1. (010) Ag3 Cu3 P2 S8 surface [P1]: r2SCAN+rVV10 surface energy 0.4 J/m²
2. Cu3 Mg1 O14 V4 [P1]: r2SCAN+U (remark: without scattering by spins) lattice thermal conductivity along a at 300 K by the Boltzmann equation in r2SCAN+U 1.57 W/(m K), lattice thermal conductivity along b at 300 K by the Boltzmann equation in r2SCAN+U 1.53 W/(m K), lattice thermal conductivity along c at 300 K by the Boltzmann equation in r2SCAN+U 1.85 W/(m K), lattice thermal conductivity in its best direction at 300 K by the Boltzmann equation in r2SCAN+U 1.93 W/(m K), mean lattice thermal conductivity with one isotope of each element at 300 K by the Boltzmann equation in r2SCAN+U 1.58 W/(m K)
3. ZnInAsSe [Pmn21], temperature: 300: derived from AMSET without the carriers' screening of phonons (r2SCAN's bands fitted to HSE06's, with spin-orbit coupling), and from the phonons' Boltzmann equation (r2SCAN+rVV10) peak figure of merit with holes at 600 K for the lattice scaled from 300 K 0.155
4. La1 O1 Se1 [Cmce]: HSE06+D3, of the electrons alone, at long wavelengths refractive index 2.517, birefringence 0.488
5. TiO [P-62m]: r²SCAN density 5.14 g/cm³, energy above competing phases -73 meV/atom, states at Fermi level 0.09 per eV per atom [lab value: TiO (phase not stated): density = 4.9 g/cm³]
6. Ge1 Li1 Mg1 [Pmmn]: r²SCAN density 3.31 g/cm³, energy above competing phases 29 meV/atom, cohesive energy 2.72 eV/atom, states at Fermi level 0.14 per eV per atom
7. F1 O1 Ti1 [Pmmn]: rev-vdW-DF2 calculated band gap 0.0 eV
8. Zr2GeSi3 [C2221]: r²SCAN density 5.54 g/cm³, energy above competing phases 135 meV/atom, cohesive energy 5.40 eV/atom, states at Fermi level 0.32 per eV per atom
9. Nb4Fe4Si7 [I4/mmm]: r²SCAN bulk modulus 192 GPa
10. In2 P2 Sr1 [P63/mmc]: Pollmann-Büttner model on r2SCAN+rVV10, with the ions' screening binding energy of the direct exciton with the ions' screening 0.0041 eV, radius of the direct exciton with the ions' screening 109.6 Å
11. RbBiO2 [C2/c]: strained cells' levels (r2SCAN, without spin-orbit coupling) electrons' deformation potential 1.6 eV
12. TaRu2 [I4/mmm], (103) surface: r²SCAN work function 4.7 eV
13. Ge1 O8 Pb3 [Immm]: r²SCAN density 8.87 g/cm³, energy above competing phases 74 meV/atom, cohesive energy 4.03 eV/atom, states at Fermi level 0.02 per eV per atom
14. Gd2 Ni7 [R-3m]: r²SCAN largest atomic moment 7.12 μB, magnetisation 1.16 T, size of the spin polarisation at Fermi level 51 %, lead of parallel spins over the best other order -30 meV per magnetic atom [lab value: Gd2 Ni7 (phase not stated): saturation moment per atom = 1.406 μB]
15. Ba3 Lu4 O9 [R32]: r²SCAN net moment 0.0 μB per atom
16. O4 Pt1 Sn1 [P2/m]: G₀W₀@r2SCAN calculated excess of the least direct gap over the band gap by G0W0, before the exciton 0.00 eV